BiScSn<sub>6</sub>O<sub>16</sub> (space group C2/m) was studied in r²SCAN, where its calculated band gap equals 0.64 eV.
Within HSE06, MgAu<sub>2</sub>O<sub>4</sub> (space group C2/c) is found to have a calculated band gap of 2.80 eV.